Computed values

* AlN(10-10) passivated with one NH2 group on every outermost Al and one H atom on every outermost N, band of the Al-N stretch of NH2 bonded to Al (mixed with the motion of the slab's own bonds; 2 modes per cell) at the reacting site before the step N-H* + Hf(NEtMe)4 → N-Hf(NEtMe)3* + HNEtMe, 0.9 nm² supercell: DFT-PBEsol mean length of the stretching bonds 1.843 Å
* Cu2O(100) with a bridging OH density of 5.6 nm⁻², as a model of the native oxide on Cu, reaction Hf(NEtMe)4 → Hf(NEtMe)3* + NEtMe* (with further changes of bonds; Hf(NEtMe)4 = tetrakis(ethylmethylamido)hafnium), cell footprint 1.43 nm², gas pressure set to 10 Pa: transition-state theory on HSE06-D3(BJ)//r²SCAN+rVV10 (remark: r2SCAN+rVV10 missed its lab check on sticking probabilities; a higher saddle may lie on the way; an unconfirmed saddle; from a constrained structure, not a true saddle; other bonds change too; the product can fall back, so it assumes a further step that takes 1 s; with estimated vibrations) log10 of the net rate per site in s⁻¹, ignoring competing reactions (150 °C) 4.1, log10 of the net rate per site in s⁻¹, ignoring competing reactions (250 °C) 3.7, log10 of the net rate per site in s⁻¹, ignoring competing reactions (350 °C) 2.1, log10 of the net rate per site in s⁻¹, ignoring competing reactions (450 °C) -0.4
* Mg-Zr codoped zincblende AlN with 4.17% and 4.17% of the cations replaced, respectively, fully relaxed Al44Mg2Zr2N48 supercell, one special quasi-random structure: HSE06 on r²SCAN+rVV10 geometries (remark: this method missed its lab check) calculated band gap (counting any defect levels) 3.44 eV
* bare Ir(111), C atom (in C8H13Pt; bonded to H and 2 C, and to Ir of the surface; one of 2 alike) of the adsorbed product of the step Pt(MeCp)Me3 → Pt(MeCp)Me2* + Me*, coverage 0.98 per nm²: r²SCAN ΔSCF on r²SCAN+rVV10 geometries (remark: its lab check passed, but had no case like this; the product may have lower forms) core-level C 1s binding energy (from the Fermi level, calibrated to one measured line) 283.64 eV
* ruthenium (P63/mmc, No. 194), S in an interstitial position (S_{i}): RPBE + defect scattering theory residual resistivity in the dilute limit (averaged over directions) 8.04 μΩ cm per at.%
* free-standing graphene sheet with a six-atom vacancy (one ring), N substituted at its 6 edge sites and one CO molecule on top, chemisorbed: r²SCAN+rVV10 (remark: one such state, which may not be the lowest) distance of its centre of mass from the sheet's mid-plane 0.52 Å, lateral distance of its centre of mass from the defect's centre 0.97 Å, angle between the line from the molecule's O to its C and the normal that points away from the sheet 109 degrees, Bader charge of the molecule 0.58 e, shortest distance from the molecule's C to the sheet's N 1.51 Å, O-C bond length in the molecule 1.188 Å
* antipolar Pbca Hf0.5Zr0.5O2 (001) slab in vacuum (6 cation layers), uncapped, strained +1.5% along both in-plane axes, Hf and Zr each occupying every other cation plane, face indexed on a 10.0 × 5.2 × 5.1 Å lattice: r²SCAN+rVV10 (remark: the same calculation in HSE06 missed its lab check; the k-mesh can miss a band edge) ionisation energy (from the bulk band edge, mean of both faces) 8.29 eV
* Mn at the Σ17 (410)[001] symmetric tilt grain boundary in fcc Cu, areal solute density 1.26 atoms/nm²: RPBE (remark: the same calculation in r2SCAN missed its lab check) segregation energy from its most stable site in bulk Cu (negative if bound) (most stable site) -0.38 eV
* gas-phase ion-pair formation e⁻ + ScCl3(SMe2) → ScCl2(SMe2)⁺ + Cl⁻ + e⁻: B2GP-PLYP-D3(BJ)//ωB97X-D3(BJ) (remark: not checked against measurements) thermochemical threshold energy at 0 K 7.86 eV
* one oxygen atom introduced into the amorphous Ru50Ta50 structure, in one cell, at the most stable site, with nearby atoms Ta 2.10, Ta 2.11, Ta 2.11, Ta 2.12, Ru 2.39 Å away: DFT-r2SCAN (remark: a learned potential made the glass) Bader charge of O -1.31 e, rough partial volume of O 6.4 Å³, largest displacement of a host atom (one of Ta) 0.52 Å
* Co adatom on Si-terminated fluorite CoSi2(111), ideal surface with the energetically preferred termination: DFT-PBEsol (remark: not checked against measurements; a lower form of the defect may exist; this ideal face wouldn't be stable in equilibrium) effective formation energy (against the bulk, stoichiometric crystal at 300 °C) 1.03 eV
* tantalum nitride (P-6m2, No. 187), Ag diffusing by the vacancy mechanism, substituting for Ta, as a complex with a vacant Ta site: RPBE on r²SCAN geometries (remark: not checked against measurements) solute-vacancy binding energy (positive if they attract) 0.69 eV
* Σ57 (227)[1-10] symmetric tilt grain boundary in CsCl-type RhAl: DFT-r2SCAN (remark: not checked against measurements) work of separation 3.38 J/m²
* subsurface C migration toward the (100) surface of Rh, 1.7 C atoms/nm², from the most stable subsurface site within 2.15 Å of the surface to the most stable surface site: r²SCAN+rVV10 on rescaled rev-vdW-DF2 geometries overall barrier (without zero-point energy) 0.48 eV
* a-SiO2 (4.1 OH/nm²), C atom (in a molecule with no bond to the surface; bonded to 2 H, O and C; one of 4 alike) of intact adsorbed Si(OEt)4, adsorbate coverage of 0.69 per nm²: HSE06 ΔSCF on r²SCAN+rVV10 geometries (remark: not checked against measurements; one small patch, and a learned potential made the glass; the surface is metastable, as it has a lower form) core-level C 1s binding-energy shift (relative to C bonded to 2 H, O and C in gaseous Si(OEt)4) 0.22 eV
* isolated neutral Ca–Lu atom pair, lowest-energy state found, zero impact parameter, as a function of c.m. collision energy: scalar-relativistic LDA (remark: not checked against measurements) distance of closest approach (at 1000 eV) 0.600 Å, distance of closest approach (at 3000 eV) 0.4292 Å
* S-doped 180° (010) domain wall (S on the O site) in the polar orthorhombic Pca2_1 phase of Hf0.5Zr0.5O2, with the tetragonal pattern reversed and the polar layers in register, which is locally Pbca, cations ordered in planes that alternate along c, charge 0, defect at (0.25, 0.75, 0.25) of the non-polar parent's cell, 3-fold O site, one defect per 53 Å² of wall: r²SCAN+rVV10 shortest bond of S (at its best place at the wall) 2.36 Å, Bader charge of S (at its best place at the wall) -1.16 e, shortest bond of S (in its preferred domain) 2.36 Å, Bader charge of S (in its preferred domain) -1.16 e
* surface reaction CH3CNCH* → CH3CNC* + H* on the Ni-terminated δ-Ni2Si(100) surface (axes b < a < c): rev-vdW-DF2 (remark: this method missed its lab check) activation barrier from the adsorbed reactant 0.58 eV
* 4H-silicon carbide, defect pair of Si-site vanadium and H in an interstitial position, 4H polytype, charge +1, C1 but nearly Cs symmetry, local vibrational mode: the highest of 2, mainly a stretch of C-H: DFT-r2SCAN share of the mode's kinetic energy (on the defect's H) 0.94, share of the mode's kinetic energy (on a C 1.09 Å from the defect's H) 0.06, angle of the motion from the c axis (for the defect's H) 11 degrees
* zinc-blende BP (F-43m), As on B's site: DFT-r2SCAN unpaired electrons (charge +2) 0.0, unpaired electrons (charge +1) 1, unpaired electrons (charge 0) 0.0, local moment on the As atom (charge +1, in its PAW sphere) 0.07 μB
* hydroxylated monoclinic ZrO2 (-111) surface with a bridging OH density of 4.5 nm⁻², reaction O-H* + Ru(tmm)(CO)3 → O-Ru(CO)3(tmm·H)* (Ru(tmm)(CO)3 = tricarbonyl(trimethylenemethane)ruthenium) at a full inhibitor layer of aniline (bound by aniline + OH* → C6H6N* + H2O; 2.3 per nm²), cell footprint 1.33 nm², gas pressure set to 10 Pa: transition-state theory on rev-vdW-DF2//r²SCAN+rVV10 (remark: not checked against measurements; from a constrained structure, not a true saddle; the true top may be higher; with estimated vibrations) log10 of the rate constant of the reaction from the adsorbed state in s⁻¹ (250 °C) -4.5
* metathesis reaction BBr3 + AlCl3 → BBr2Cl + AlBrCl2 in the gas phase: r²SCAN-D4//ωB97X-D3(BJ) (remark: not checked against measurements) reaction enthalpy at 298 K -9.2 kJ/mol
* breaking of the Ti-O bond in a cluster model of TiO2, Ti(OH)2F-OTi(OH)3, on reaction with OH⁻ in the aqueous phase, 3 more waters included explicitly, 1 mol dm⁻³ etchant, proceeds by hydrolysis: PBE0-D3(BJ)/SMD//B3LYP-D4 (remark: this method missed its lab check; the metal has fewer neighbors than in many solids, so may react far more easily than its film; the metal may hold too few waters; ωB97M-V's barriers on metals are below measured ones; forms with a further bridge, which can be much lower, were left out) Gibbs energy barrier at 25 °C (largest rise from the reactants or any minimum reached first) 47.9 kJ/mol, log10 of the Eyring rate per bond in s⁻¹ (25 °C, 1 mol/L of etchant) 4.4
* cubic indium oxide, C-C pair (C_{O}–C_{O}), charge state +4, C1 symmetry: HSE06 at r²SCAN's lattice (remark: further local modes may be missing) mean distance from C to 2 O neighbours (for the defect's C nearest to O) 1.327 Å, bond length C-C (at the defect) 1.381 Å
* gas-phase dissociative electron attachment e⁻ + GeCl3(dmp) → GeCl2(dmp)⁻ (rearranged) + Cl, dmp: 3-dimethylaminopropyl: PBE0-D3(BJ)//ωB97X-D3(BJ) (remark: not checked against measurements) thermochemical threshold energy at 0 K 1.26 eV
* tetragonal (P42/nmc) Hf0.5Zr0.5O2:Zn with Zn at a cation-site fraction of 3.12% and compensating V_O at an O-site fraction of 1.56%, in-plane lattice fixed to the polar phase's (001) plane at 0% biaxial strain, most stable orientation of this phase, one Zr16Hf15ZnO63 special quasirandom structure: r²SCAN+rVV10 density 8.076 g/cm³, effective polar phonon frequency 182 cm-1
* gaseous MoCl3(OiPr)⁻, quartet, anion of: trichloro(isopropoxo)molybdenum: ωB97X-D3(BJ) highest Hirshfeld spin population on one Cl atom 0.14, Hirshfeld spin population on the isopropoxo ligand 0.12
* Si-N bond-breaking step in wet etching of SiCN (modeled by the Si(OH)3-NHCH3 cluster) by liquid water, pure water, 3 explicit water molecules added, via the associative pathway: LC-ωPBE-D3(BJ)/SMD//B3LYP-D4 (remark: this method missed its lab check; ωB97M-V's Si-N barriers are far below those from measured etch rates) Gibbs energy barrier at 25 °C (largest rise from the reactants or any minimum reached first) 49.1 kJ/mol, log10 of the Eyring rate per bond in s⁻¹ (25 °C, in pure water) 4.2
* beta-Si3N4 (P63/m), Ge on Si's site next to interstitial H, charge +1, atom: N with 1 H at 1.08 Å, 2 Si at 1.81 to 1.82 Å and 1 Ge at 1.92 Å, 1.1 Å from the defect: r²SCAN ΔSCF (remark: such values missed their lab check) core-level N 1s binding-energy shift (relative to the same site in the perfect crystal) 2.17 eV, core-level N 1s binding-energy shift (relative to the mean over N's sites in the perfect crystal) 1.86 eV, initial-state part of the N 1s shift (relative to the same site in the perfect crystal) 2.30 eV, final-state (screening) part of the N 1s shift (relative to the same site in the perfect crystal) -0.13 eV
* TS1 structure on the aqueous-phase pathway for Ge–Si scission of Ge(SiH3)(OH)2-SiH3 (a molecular model of SiGe) by the HF2⁻ anion, 1 further explicit water, etchant at 1 mol/L, associative path; at this point: Ge-F forms: B3LYP-D4/C-PCM Ge-Si distance (bond to the leaving group) 2.401 Å, magnitude of the imaginary frequency 61 cm-1, Ge-F distance (forming bond) 2.635 Å, angle between the forming bond and the bond to the leaving group 81 degrees
* isolated neutral Ca–Tc atom pair, pair potential normalized to the Coulomb repulsion of the bare nuclei, lowest electronic state obtained: scalar-relativistic r²SCAN (remark: not checked against measurements) screening function (0.25 Å apart) 0.183, screening function (0.3 Å apart) 0.146, screening function (0.35 Å apart) 0.116, screening function (0.4 Å apart) 0.0922, screening function (0.45 Å apart) 0.0744, screening function (0.5 Å apart) 0.0609
* silicon (Fd-3m, No. 227), titanium replacing silicon at the Frank partial dislocation bordering an inserted extra plane, Burgers vector 1/3⟨111⟩, line along ⟨110⟩, fault plane (111), core structure: 5/7 ring, with every atom fourfold, one defect per 15.4 Å of line: DFT-r2SCAN (remark: this method missed its lab check) binding energy to the dislocation (positive if they attract, Fermi level 0.16 eV above the valence band) 1.85 eV, binding energy to the dislocation (positive if they attract, Fermi level 0.42 eV above the valence band) 1.85 eV